Compound  Case  Method  Remark  Result
polar o-ZrO₂ with 12.5% of the cations replaced by Ti  (111)-oriented film at +2% epitaxial strain, biaxial, one Zr₂₈Ti₄O₆₄ special quasirandom structure, uniform switching through the t-phase  HSE06 on r2SCAN+rVV10 geometries  not checked against measurements; the polar phase is strongly distorted  switching barrier 34.6 meV per formula unit
wurtzite AlN with Ca on 8.33% of the cation sites and Ti on 8.33% of the cation sites  (0001) film at +2% biaxial strain, one quasi-random Al40Ca4Ti4N48 cell, lowest unconstrained path found for polarization reversal in 48 formula units  DFT-PBEsol  not checked against measurements  switching barrier 62.4 meV per formula unit
Sc-doped polar orthorhombic Hf₀.₅Zr₀.₅O₂ (Pca2₁) with Sc on 12.5% of cation sites and charge-compensating vacancies on 3.12% of O sites  (001)-oriented film at +2% epitaxial strain, biaxial, one Hf₁₄Zr₁₄Sc₄O₆₂ special quasirandom structure, uniform switching through the t-phase  r2SCAN+rVV10  not checked against measurements; the tetragonal structure is distorted  switching barrier 24.7 meV per formula unit; energy of the reversed state relative to the start, with the dopants left in place 6.0 meV per formula unit; spontaneous polarization (half the charge switched along c) 36.4 μC/cm²
w-Al₀.₇₅Sc₀.₂₅N with 6.25% Hf and 2.08% compensating vacancies on the cation sublattice  -2% biaxially strained (0001) film, disorder represented by a single Al₃₂Sc₁₂Hf₃N₄₈ SQS, concerted polarization flip through the flat-layered hexagonal structure  DFT (LDA)  not checked against measurements  switching barrier 274.6 meV per formula unit; energy of the reversed state relative to the start, with the dopants left in place 9.1 meV per formula unit; spontaneous polarization (half the charge switched along c) 114.5 μC/cm²
w-Zn₀.₆₇Mg₀.₃₃O with 4.17% La and 2.08% compensating vacancies on the cation sublattice  zero stress, single Zn₂₉Mg₁₆La₂O₄₈ SQS, lowest-energy unconstrained switching path found, 48 f.u. reversed  DFT-r2SCAN  not checked against measurements  switching barrier 45.2 meV per formula unit
wurtzite AlN with Mg on 25% of the cation sites and Hf on 25% of the cation sites, with the dopants confined to every second basal plane  stress-free, Al24Mg12Hf12N48 cell, lowest unconstrained path found for polarization reversal in 48 formula units  DFT (LDA)  not checked against measurements  switching barrier 21.0 meV per formula unit
polar o-Hf₀.₅Zr₀.₅O₂ with 12.5% of the cations replaced by Ti  (001) film, in-plane biaxial strain -2%, a single quasi-random Hf₁₄Zr₁₄Ti₄O₆₄ configuration, best (lowest) unconstrained path found for reversing P in 32 f.u.  DFT (LDA)  not checked against measurements; the path passes a structure below both polar states  switching barrier 22.9 meV per formula unit
Sc/P co-substituted Pca2₁ HfO₂ (Sc on 6.25% of cation sites, P on 6.25% of cation sites)  zero stress, single Hf₂₈Sc₂P₂O₆₄ SQS, lowest-energy unconstrained switching path found, 32 f.u. reversed  DFT (LDA)  not checked against measurements; the path passes a structure below both polar states; its saddle is one of uniform reversal  switching barrier 20.3 meV per formula unit
ferroelectric Pca21-phase HfO₂ with uncompensated V_O (3.12% of O sites)  (111) film at 0% biaxial strain, Hf32O62 cell, lowest unconstrained path found for polarization reversal in 32 formula units  HSE06 on r2SCAN+rVV10 geometries  not checked against measurements; a path that begins at a vacancy wasn't tried  switching barrier 52.1 meV per formula unit
Be-doped polar orthorhombic ZrO₂ (Pca2₁) with Be on 3.12% of cation sites and charge-compensating vacancies on 1.56% of O sites  biaxially strained (-2%) (001) film, single Zr₃₁BeO₆₃ SQS, coherent polarization reversal, O-crossing path through Pbcm (cation planes traversed)  HSE06 on r2SCAN+rVV10 geometries  not checked against measurements  switching barrier 150.2 meV per formula unit
wurtzite AlN with Ca on 16.7% of the cation sites and Si on 16.7% of the cation sites  (0001) film at 0% biaxial strain, one quasi-random Al32Ca8Si8N48 cell, uniform polarization reversal through the layered hexagonal structure  HSE06 on r2SCAN+rVV10 geometries  not checked against measurements  switching barrier 483.9 meV per formula unit
Tm-doped polar orthorhombic HfO₂ (Pca2₁) with Tm on 6.25% of cation sites and charge-compensating vacancies on 1.56% of O sites  no applied stress, Hf₃₀Tm₂O₆₃ quasirandom supercell (one configuration), homogeneous reversal via polar-spacer layer interchange  HSE06 on r2SCAN+rVV10 geometries  not checked against measurements; may be too low, as this method's own top may lie elsewhere; another path to the same state is lower  switching barrier 54.6 meV per formula unit
Ca/Ta co-substituted Pca2₁ Hf₀.₅Zr₀.₅O₂ (Ca on 3.12% of cation sites, Ta on 6.25% of cation sites)  zero stress, single Zr₁₅Hf₁₄Ta₂CaO₆₄ SQS, lowest-energy unconstrained switching path found, 32 f.u. reversed  HSE06 on r2SCAN+rVV10 geometries  not checked against measurements  switching barrier 61.8 meV per formula unit
polar orthorhombic (Pca21) Hf0.5Zr0.5O2 with Mg on 6.25% of the cation sites and compensating vacancies on 3.12% of the O sites  (111) film at -2% biaxial strain, one quasi-random Hf15Zr15Mg2O62 cell, lowest unconstrained path found for polarization reversal in 32 formula units  DFT (LDA)  not checked against measurements  switching barrier 14.8 meV per formula unit
Pr-doped polar orthorhombic Hf₀.₅Zr₀.₅O₂ (Pca2₁) with Pr on 6.25% of cation sites and charge-compensating vacancies on 1.56% of O sites  zero stress, single Hf₁₅Zr₁₅Pr₂O₆₃ SQS, lowest-energy unconstrained switching path found, 32 f.u. reversed  DFT-PBEsol  not checked against measurements  switching barrier 42.9 meV per formula unit
wurtzite-type GaN with zinc substituted on 8.33% and silicon on 8.33% of the cation sites  (0001) film, in-plane biaxial strain +2%, a single quasi-random Ga₄₀Zn₄Si₄N₄₈ configuration, best (lowest) unconstrained path found for reversing P in 48 f.u.  DFT (LDA)  not checked against measurements  switching barrier 100.0 meV per formula unit
cation–anion codoped Pca2₁ ZrO₂ (La on 6.25% of cation sites, H on 3.12% of anion sites)  no applied stress, one quasirandom Zr₃₀La₂O₆₂H₂ supercell, single-domain homogeneous reversal by way of the T phase (P4_2/nmc)  DFT-r2SCAN  not checked against measurements  switching barrier 49.7 meV per formula unit; energy of the reversed state relative to the start, with the dopants left in place 34.9 meV per formula unit; spontaneous polarization (half the charge switched along c) 45.5 μC/cm²
wurtzite-type AlN with zinc substituted on 16.7% and silicon on 16.7% of the cation sites  (0001) film, in-plane biaxial strain +2%, a single quasi-random Al₃₂Zn₈Si₈N₄₈ configuration, best (lowest) unconstrained path found for reversing P in 48 f.u.  HSE06 on r2SCAN+rVV10 geometries  not checked against measurements  switching barrier 86.9 meV per formula unit
ZnO (wurtzite), Be content 8.33% of cation sites  (0001) film, in-plane biaxial strain +3%, a single quasi-random Zn₄₄Be₄O₄₈ configuration, best (lowest) unconstrained path found for reversing P in 48 f.u.  DFT (LDA)  not checked against measurements  switching barrier 50.2 meV per formula unit
Zn/W co-substituted Pca2₁ ZrO₂ (Zn on 3.12% of cation sites, W on 3.12% of cation sites)  no applied stress, one quasirandom Zr₃₀ZnWO₆₄ supercell, single-domain homogeneous reversal, Pbcm-mediated, O crossing from one side of the cation planes to the other  DFT-PBEsol  not checked against measurements  switching barrier 131.4 meV per formula unit; energy of the reversed state relative to the start, with the dopants left in place -0.7 meV per formula unit; spontaneous polarization (half the charge switched along c) 67.8 μC/cm²
Tb-doped polar orthorhombic HfO₂ (Pca2₁) with Tb on 12.5% of cation sites and charge-compensating vacancies on 3.12% of O sites  no applied stress, one quasirandom Hf₂₈Tb₄O₆₂ supercell, single-domain homogeneous reversal by way of the T phase (P4_2/nmc)  HSE06 on r2SCAN+rVV10 geometries  not checked against measurements  switching barrier 39.8 meV per formula unit
GaN (wurtzite), Gd content 33.3% of cation sites  (0001) film, in-plane biaxial strain 0%, a single quasi-random Ga₃₂Gd₁₆N₄₈ configuration, best (lowest) unconstrained path found for reversing P in 48 f.u.  DFT (LDA)  not checked against measurements  switching barrier 53.1 meV per formula unit
Ca-doped polar orthorhombic HfO₂ (Pca2₁) with Ca on 6.25% of cation sites and charge-compensating vacancies on 3.12% of O sites  (111) film, in-plane biaxial strain 0%, a single quasi-random Hf₃₀Ca₂O₆₂ configuration, best (lowest) unconstrained path found for reversing P in 32 f.u.  DFT-r2SCAN  not checked against measurements  switching barrier 32.9 meV per formula unit
Lu-doped polar orthorhombic Hf₀.₅Zr₀.₅O₂ (Pca2₁) with Lu on 6.25% of cation sites and charge-compensating vacancies on 1.56% of O sites  (001) film, in-plane biaxial strain 0%, a single quasi-random Hf₁₅Zr₁₅Lu₂O₆₃ configuration, best (lowest) unconstrained path found for reversing P in 32 f.u.  DFT-r2SCAN  not checked against measurements; the path passes a structure below both polar states  switching barrier 33.0 meV per formula unit